DFT results

| compound | symmetry | system | functional | remark | result |
|---|---|---|---|---|---|
| OH adsorbed on Ni/Si-terminated NiSi(111) precovered with 10.4 O per nm² | - | 1.16 nm² cell | r2SCAN+rVV10//rev-vdW-DF2 | the same calculation in rev-vdW-DF2 missed its lab check on clean surfaces; the surface itself rearranges; the layer rearranges into a lower form than its reference; the search may have missed a lower arrangement of the layer; may include a further rebuilding of the surface | E_f (vs. H2O(g), H2(g)) -1.41 eV; ΔΔE_ads vs. clean surface (positive = weaker binding) 0.15 eV |
| tetragonal CuAl2 | I4/mcm, No. 140 | P substitutional on Cu | DFT-r2SCAN | - | point-defect relaxation volume from a 192-site supercell calculation 4.3 Å3; distance from the point-defect atom to the closest copper atom 2.37 Å |
| gas-phase reaction CoCp2 + Si(NH2)4 → Co(NHSi(NH2)3)Cp + CpH | - | second reactant: a molecular model of an amino group; surface modeled: silicon nitride | PBE0-D3(BJ)//ωB97X-D3(BJ) | not checked against measurements; the new group bends back onto the metal, which a surface may not allow; a ground state's spin is unsure | molar reaction enthalpy ΔrH at T = 298 K 71.3 kJ mol⁻¹ |
| alpha-quartz SiO2 | P3_221, No. 154 | C substitutional on Si adjacent to a F substitutional on O, charge 0, spin 1/2, about C1 symmetry, nucleus: O with 1 C at 1.36 Å and 1 Si at 1.64 Å, 1.36 Å from the atom with the most spin | DFT-HSE06 | - | ¹⁷O isotropic hyperfine coupling constant -13.4 MHz; ¹⁷O anisotropic HFCC A_aniso (A∥ = A_iso + 2A_aniso) -17.2 MHz; ¹⁷O CQ -9.24 MHz; asymmetry parameter η 0.42; atomic spin population (Voronoi partitioning) 0.090 electrons; PAW-sphere s spin population of the atom 0.002 electrons |
| amorphous 2:3:1 indium-gallium-zinc oxide | - | In atom (with a share of the trapped electrons; neighbours O at 2.11, 2.16 and 2.21 Å; nearest metal Ga at 2.68 Å; 3.5 Å from the defect) at interstitial H (charge -1; as a hydroxyl; nearest metals Ga at 2.4 Å, In at 2.6 Å, Ga at 2.6 Å, In at 3.0 Å and Zn at 3.1 Å) | DFT-r2SCAN | not checked against measurements; a learned potential made the glass; metals trap two of the electrons, and in HSE06 such forms are almost never as stable as charge +1; without the cell's charged background, about 0.2 eV higher per unit of positive charge; with the core hole its sign may differ | In 1s binding energy shift without final-state effects, relative to the In average in the defect-free film 0.16 eV; initial-state ΔBE(In 1s) vs. the same atom without the defect -0.26 eV |
| fcc Cu(111) / 1 atomic plane of bcc W(110) / fcc Cu(111) junction | - | listed from the bottom up, matched at 9:7:9 surface cells, strained by up to 1.7%, each crystal's close-packed rows turned from the last one's by 7° then 7°, the two leads aligned | DFT-r2SCAN | an idealized interface | d_interlayer (bottom Cu/W) 2.22 Å; min. interfacial d(Cu-W) (bottom Cu to W layer) 2.60 Å |
| monoclinic InGaZnO4 | P2/m, No. 10 | vanadium substitutional on Ga, with its cations ordered, net spin 1 μB at charge +1 and 2 μB at charge 0 | HISS | the carrier changes its orbital on the way; such barriers missed their lab check, and real ones can be far lower | classical e⁻ capture barrier (CCD curve crossing, q_initial = +1) 0.00 eV; Eb (Marcus), electron capture, q = +1 0.00 eV; Marcus hole-capture barrier, q = 0 0.30 eV |
| half-monolayer (2×1) phase of O in triply coordinated sites on Mo(110) | - | F atom (in C2F3O2; bonded to C; one of 3 alike) of reacted CF3COOH (split into C2F3O2 (on Mo) and H (on Mo)), coverage 0.89 per nm² | r2SCAN ΔSCF on r2SCAN+rVV10 geometries | its lab check passed, but had no case like this; other products may be lower | binding energy of the F 1s photoemission line (zero at the Fermi level, calibrated using one measured line) 688.06 eV |